Calculated properties

interstitial F at the Σ3 (112)[1-10] symmetric tilt grain boundary in fluorite CoSi2, 2.89 solute atoms per nm² by r2SCAN + Landauer transport (remark: this method missed its lab check on pure metals' clean boundaries; may not be converged) -> segregation-induced change in GB specific resistance 1.18 fΩ m², RA 2.89 fΩ m², mean electron reflectance 70.1 %, Landauer conductance per unit cross-sectional area 0.2427 ×10¹⁵ S/m²
β-Si3N4, Fe on the Si site, charge +1, spin 5/2, about Cs symmetry, nucleus: N with 2 Si at 1.76 Å and 1 Fe at 2.00 Å, 2.0 Å from the atom with the most spin by DD-PBE0 on HSE06 geometries (remark: a state with opposed spins is lower; not HSE06's ground state) -> isotropic hyperfine parameter A_iso of ¹⁴N 11.5 MHz, dipolar hyperfine coupling T of ¹⁴N (A∥ = A_iso + 2T) 6.27 MHz, e²Qq/h (¹⁴N) 3.72 MHz, net spin within the atom's Voronoi cell 0.827 electrons
OH-terminated α-cristobalite SiO2(101) bearing 4.9 single Si–OH groups per square nanometer, C atom (in C6H16MoN3; bonded to N and 3 C) of the adsorbed product of the step O-Mo(NtBu)2(NMe2)* → O-Mo(NtBu)(NMe2)(NH)* + Me2C=CH2 (earlier: Mo(NtBu)2(NMe2)2 binds at O-H and loses NMe2 as HNMe2), coverage 0.61 per nm² by r2SCAN ΔSCF on r2SCAN+rVV10 geometries (remark: its lab check passed, but had no case like this; the product may have lower forms) -> C 1s BE (vs. E_vac of the adsorbate-free surface, one-point calibration to experiment) 291.62 eV
wurtzite AlN containing 4.17 at.% lanthanum relative to total cations, stress-free, one quasi-random Al46La2N48 cell, uniform polarization reversal through the layered hexagonal structure by r2SCAN+rVV10 (remark: not checked against measurements) -> ferroelectric switching barrier 268.0 meV per formula unit, energy of the polarization-reversed state with respect to the starting state, for a fixed dopant arrangement 0.0 meV per formula unit, spontaneous polarization Ps (half the switched charge along c) 131.6 μC cm⁻²
amorphous indium-zinc oxide (1:5 In:Zn), Zn atom (bonded to 5 O; 2.77 Å from the defect) at interstitial H (charge -1; as H on metal; nearest metals Zn at 1.7 Å, Zn at 1.9 Å, In at 2.5 Å, Zn at 2.6 Å and Zn at 2.7 Å) by DFT-r2SCAN (remark: such values missed their lab check; a learned potential made the glass; usually not the lowest form at this charge) -> ⁶⁷Zn quadrupolar coupling constant C_Q 9.9 MHz, η (EFG) 0.60
aqueous InF2(H2O)-OIn(OH)2(H2O) + OH⁻ reaction (In–O cleavage, In2O3 cluster model), 3 further explicit waters, etchant at 1 mol/L, hydrolysis by LC-ωPBE-D3(BJ)/SMD//B3LYP-D4 (remark: this method missed its lab check; the metal has fewer neighbors than in many solids, so may react far more easily than its film; the metal may hold too few waters; ωB97M-V's barriers on metals are below measured ones; forms with a further bridge, which can be much lower, were left out) -> overall free-energy barrier ΔG‡ (25 °C, largest climb from the reactants or any earlier minimum) 41.1 kJ mol⁻¹, base-10 logarithm of the per-bond Eyring rate in s⁻¹ at 25 °C and an etchant concentration of 1 mol L⁻¹ 5.6
the reaction CH3OH* + F* → CH3O* + HF* on Ir(111) by RPBE//rev-vdW-DF2 (remark: a lower minimum lies just before the saddle; the top lies below the separated reactants or products) -> activation energy Ea (reference: reactants adsorbed separately) 0.18 eV
gas-phase reaction Co(MeCp)(chd) → Co(MeCp) + chd, chd: 1,3-cyclohexadiene by a collision-limit estimate on CCSD(T)//PBE0-D3(BJ) (remark: not checked against measurements; a large T1 diagnostic; the program warned about an electronic state) -> log10(k∞,max/s⁻¹) at 200 °C -16.9, log10(k∞,max/s⁻¹) at 300 °C -10.3, log10(k∞,max/s⁻¹) at 400 °C -5.7
InP:C (F-43m, N_C = 3.1×10²⁰ cm⁻³, 1.56% of P sites), periodic array of neutral dopants, at the undoped r2SCAN+rVV10 lattice, no spin-orbit coupling by LAK on r2SCAN geometries (remark: not checked against measurements) -> number of mobile holes per impurity atom 1
low-density amorphous structure of InGaZnO4 at 5.24 grams per cubic centimetre, O vacancy (charge +1; the missing O was bonded to 2 In and 1 Ga; nearest metals In at 2.4 Å, In at 2.5 Å, Ga at 3.1 Å, Ga at 3.1 Å and In at 3.5 Å) by HSE06 on r2SCAN geometries (remark: not checked against measurements; a learned potential made the glass; this form is never the stable one in HSE06) -> standard deviation of the full EPR spectrum due to In, Ga and H hyperfine splittings 81.9 mT, residual In, Ga and H hyperfine-induced ESR width without the dominant nucleus (SD of the full spectrum about its centre) 18.1 mT, effective fraction of the ~170-atom cell over which the spin is delocalised (participation ratio) 0.031
amorphous 1:3:6 indium-gallium-zinc oxide, Zn atom (bonded to 4 O; 2.79 Å from the defect) at interstitial H (charge -1; as H on metal; nearest metals Zn at 1.6 Å, Ga at 2.4 Å, Zn at 2.8 Å, Zn at 2.9 Å and Zn at 3.0 Å) by DFT-r2SCAN (remark: such values missed their lab check; a learned potential made the glass; usually not the lowest form at this charge) -> ⁶⁷Zn quadrupolar coupling constant C_Q 27.4 MHz, η (EFG) 0.87
PF adsorbed on Si-terminated NiSi2(111) by rev-vdW-DF2 (remark: this method missed its lab check) -> ΔE_form with HF, PH3 and H2 gases as the energy reference -0.57 eV
bare m-WO3(001) surface, ordered monolayer of the phosphonic acid C8H19O3P (R-PO(OH)2 → RPO3H* + H*, R = octyl, H* on a surface anion), 1.84 molecules per nm², 1 per cell by rev-vdW-DF2 (remark: protons moved, so the layer isn't quite the equation's product) -> tail gauche bond count 0 per cell, mean number of adsorbate–substrate bonds 1 per molecule, d(O_mol–W_surf) 2.13 Å
loss of Cl⁻ from SeCl(SH) on gas-phase electron attachment to leave neutral Se(SH) by r2SCAN-D4//ωB97X-D3(BJ) (remark: not checked against measurements) -> thermodynamic threshold energy at 0 K -1.17 eV
initially clean monoclinic HfO2(-111) with 1.5 HCl per nm² adsorbed, 1.31 nm² cell by r2SCAN+rVV10 (remark: from a provisional projection) -> pre-modification mean ICOHP of the back bonds to O that survive, at surface Hf that becomes bonded to 1 added Cl -4.89 eV, ⟨ICOHP⟩ of intact Hf–O backbonds, after modification, surface Hf with 1 added Cl -4.31 eV
gas-phase dissociation CF3CF=CHF⁻ → CHFCFCF2⁻ + F, parent molecule: (Z)-1,2,3,3,3-pentafluoropropene by ωB97M-V//ωB97X-D3(BJ) (remark: not checked against measurements; the ion is twisted about the double bond; the ion is at best metastable) -> ΔE_diss(0 K) 3.62 eV